Calculated properties

[B3LYP-D4/C-PCM with no outer waters] [SbCl5(H2O)] in water, octahedral, singlet: shortest Sb–Cl bond length = 2.379 Å, largest antimony–chlorine bond distance = 2.398 Å, Sb–OH2 bond length = 2.255 Å